| crystal | space group | case | theory | result |
|---|---|---|---|---|
| Cu2Al2O5 | C2/m | - | DFT (r2SCAN) | density 4.88 g/cm³; energy above competing phases 94 meV/atom; cohesive energy 5.33 eV/atom |
| NbFe<sub>2</sub> | Fd-3m, No. 227 | - | r2SCAN+rVV10 | bulk modulus 181 GPa |
| (11-3)-oriented Ti<sub>2</sub>ON<sub>2</sub> surface | P1, No. 1 | - | DFT (r2SCAN) | surface energy 1.20 J/m2 |
| spinel Cu2GeO4 | I41/amd | - | r2SCAN+U | density 5.88 g/cm³; energy above competing phases 16 meV/atom |
| TaV<sub>3</sub>Al<sub>12</sub> | P4<sub>2</sub>/mnm, No. 136 | - | DFT (r2SCAN) | shear modulus 111.8 GPa; Young's modulus 263 GPa |
| IrTaNbO<sub>7</sub> | Cc, No. 9 | - | r2SCAN+rVV10 | net magnetic moment 0.00 μB/atom |
| Au<sub>2</sub>SbI | P3, No. 143 | - | r2SCAN+rVV10 | net magnetic moment 0.00 μB/atom |
| LaY<sub>4</sub>BiO<sub>10</sub> | P-1, No. 2 | non-spin-polarized | r2SCAN+rVV10 | calculated least direct gap 1.58 eV |